## CH3* on Al-terminated θ-CuAl2(001) with 2.2 hfac/nm², 1.83 nm² cell, hfac: hexafluoroacetylacetonate
rev-vdW-DF2 results
remark: this method missed its lab check on clean surfaces; the surface itself rearranges; the layer rearranges into a lower form than its reference; the search may have missed a lower arrangement of the layer
adsorption energy (negative values indicate binding): -2.23 eV

## AsH3 adsorbed on bare β-Si3N4(0001), coverage 0.67 per nm², intact
HSE06-D3//r2SCAN+rVV10 results
remark: not checked against measurements; the surface is metastable, as it has a lower form; at best metastable, as a reacted form is lower in r2SCAN+rVV10
E_ads (negative for stable adsorption): -1.76 eV

## Hf(NMe2)4 adsorbed on bare zinc-blende ZnS(110), coverage 0.82 per nm², intact
rev-vdW-DF2//r2SCAN+rVV10 results
remark: the same calculation in r2SCAN+rVV10 missed its lab check
E_ads (negative for stable adsorption): -1.60 eV

## NO adsorbed on single-layer WS2 without a substrate, molecular adsorption, coverage 0.72 nm⁻²
rev-vdW-DF2//r2SCAN+rVV10 results
remark: not checked against measurements
E_ads (negative for stable adsorption): -0.13 eV

## SiH3Cl adsorbed on (112)-oriented, Si-terminated tetragonal WSi2 after predeposition of 14.5 Si atoms per nm², periodic surface cell of 1.24 square nanometres
RPBE//rev-vdW-DF2 results
remark: the same calculation in rev-vdW-DF2 missed its lab check on clean surfaces; the surface itself rearranges; the layer rearranges into a lower form than its reference; an adsorbed state may be short-lived; the search may have missed a lower arrangement of the layer
adsorption energy (negative values indicate binding): 0.00 eV
coverage-induced change in adsorption energy from the clean surface (positive if weaker): -0.14 eV

## MoOCl4 adsorbed on Si-terminated tetragonal MoSi2(112) precovered with 3.2 N(CH3)2 per nm², 1.24 nm² cell
rev-vdW-DF2 results
remark: this method missed its lab check on clean surfaces
adsorption energy (negative values indicate binding): -2.59 eV

## OH on the clean TiO2-terminated tetragonal SrTiO3(001) surface, molecular adsorption, coverage 0.83 nm⁻²
r2SCAN+rVV10 results
remark: not checked against measurements; a self-trapped state could be lower; the gap nearly closes, so it's sensitive to the cell and method; the real surface's reconstruction is left out
E_ads (negative for stable adsorption): -2.05 eV

## atomic I adsorbed on Ru(0001) precovered with 0.6 cymene per nm², 1.59 nm² cell, cymene: p-cymene
r2SCAN+rVV10//rev-vdW-DF2 results
remark: the same calculation in rev-vdW-DF2 missed its lab check on clean surfaces
adsorption energy (negative values indicate binding): -3.78 eV

## Zr(NMe2)4 adsorbed on bare wurtzite ZnO(10-10), molecular adsorption, coverage 0.54 nm⁻²
HSE06-D3//r2SCAN+rVV10 results
remark: not checked against measurements
E_ads (negative for stable adsorption): -3.99 eV

## Si-terminated PtSi(011) (axes b < a < c) with 10.1 Si per nm² preadsorbed plus adsorbed atomic Cl, periodic surface cell of 1.58 square nanometres
rev-vdW-DF2 results
remark: this method missed its lab check on clean surfaces
adsorption energy (negative values indicate binding): -3.72 eV
coverage-induced change in adsorption energy from the clean surface (positive if weaker): 0.10 eV

## OH adsorbed on bare amorphous HfO2, coverage 0.84 per nm², intact
r2SCAN+rVV10 results
remark: not checked against measurements; one small patch, and a learned potential made the glass
E_ads (negative for stable adsorption): -2.06 eV

## NO/θ-TaN(0001) with a full monolayer of NH on the next-layer N positions, molecular adsorption, coverage 1.12 nm⁻²
r2SCAN+rVV10 results
remark: not checked against measurements; an idealized termination; a bond of the surface opens
E_ads (negative for stable adsorption): -0.62 eV

## SiMe3Cl adsorbed on GaN(0001), with H on three in four of the top Ga atoms, molecular adsorption, coverage 0.95 nm⁻²
rev-vdW-DF2//r2SCAN+rVV10 results
remark: not checked against measurements; the slab has an unscreened polarization field; at best metastable, as a reacted form is lower in r2SCAN+rVV10; a bond of the surface opens
E_ads (negative for stable adsorption): -0.84 eV

## Al(CH3CH(CH2)CH3)2I adsorbed on Al/Cu-terminated η2-CuAl(001) (axes b < c < a)
r2SCAN+rVV10//rev-vdW-DF2 results
remark: the same calculation in rev-vdW-DF2 missed its lab check
adsorption energy (negative values indicate binding): -2.15 eV
formation energy w.r.t. Al(s) + CH4(g) + HI(g) + H2(g): 2.55 eV

## Al(CH3)3 on the (321) surface of molybdenum precovered with 7.2 CH3 species per nm², periodic surface cell of 1.11 square nanometres
r2SCAN+rVV10//rev-vdW-DF2 results
remark: the same calculation in rev-vdW-DF2 missed its lab check on clean surfaces; it may split as it lands; the search may have missed a lower arrangement of the layer
adsorption energy (negative values indicate binding): -0.70 eV

## CH3-precovered (6.5 nm⁻²), Si-terminated NbSi2(10-12) with adsorbed Nb(CH3)3Cl2, periodic surface cell of 1.53 square nanometres
r2SCAN+rVV10//rev-vdW-DF2 results
remark: the same calculation in rev-vdW-DF2 missed its lab check on clean surfaces; the surface itself rearranges; may include a further rebuilding of the surface
adsorption energy (negative values indicate binding): -0.58 eV

## NH3/Rh(100)
r2SCAN+rVV10//rev-vdW-DF2 results
remark: the same calculation in rev-vdW-DF2 missed its lab check
adsorption energy (negative values indicate binding): -1.29 eV

## MoO2Cl2 on fluorinated cubic bixbyite Y2O3(111) at 9.3 F nm⁻², molecular adsorption, coverage 0.52 nm⁻²
r2SCAN+rVV10 results
remark: not checked against measurements; one of several forms of this termination
E_ads (negative for stable adsorption): -2.22 eV

## adsorbed SiH4 on Si-terminated NiSi2(111) carrying 7.8 pre-adsorbed Cl per nm², periodic surface cell of 1.15 square nanometres
rev-vdW-DF2 results
remark: this method missed its lab check on clean surfaces
adsorption energy (negative values indicate binding): -0.14 eV
coverage-induced change in adsorption energy from the clean surface (positive if weaker): 0.06 eV

## ZrCl4 adsorbed on AlN(10-10) with one NH2 on each top Al and one H on each top N, molecular adsorption, coverage 1.08 nm⁻²
rev-vdW-DF2//r2SCAN+rVV10 results
remark: not checked against measurements
E_ads (negative for stable adsorption): -1.81 eV

## IrCp(CO)2 adsorbed on Ir(111) precovered with 5.0 O per nm², periodic surface cell of 1.61 square nanometres
optB88-vdW//rev-vdW-DF2 results
remark: the same calculation in rev-vdW-DF2 missed its lab check on clean surfaces; an adsorbate's ring lies on the surface, and has nearly left its metal
adsorption energy (negative values indicate binding): -2.75 eV
coverage-induced change in adsorption energy from the clean surface (positive if weaker): 0.70 eV

## Ni(Me-amd)2 adsorbed on Ni/Si-terminated NiSi(111) precovered with 2.6 N(CH3)2 per nm², 1.54 nm² cell, Me-amd: N,N'-dimethylacetamidinate
r2SCAN+rVV10//rev-vdW-DF2 results
remark: the same calculation in rev-vdW-DF2 missed its lab check on clean surfaces; the surface itself rearranges; a bond is so stretched that an adsorbate may be little more than its pieces; the layer rearranges into a higher form than its reference, and a lower one may exist
adsorption energy (negative values indicate binding): -3.48 eV
coverage-induced change in adsorption energy from the clean surface (positive if weaker): 1.85 eV

## MeOH adsorbed on Pt(111), with a quarter layer of O in fcc hollows (2×2), molecular adsorption, coverage 0.94 nm⁻²
rev-vdW-DF2 results
remark: not checked against measurements
E_ads (negative for stable adsorption): -0.63 eV

## Al(Me-amd)(C2H5)2 on the Al-terminated NiAl(100) slab, Me-amd: N,N'-dimethylacetamidinate
r2SCAN+rVV10//rev-vdW-DF2 results
remark: the same calculation in rev-vdW-DF2 missed its lab check; a bond is so stretched that an adsorbate may be little more than its pieces
adsorption energy (negative values indicate binding): -3.54 eV
formation energy w.r.t. Al(s) + CH4(g) + NH3(g) + H2(g): 3.47 eV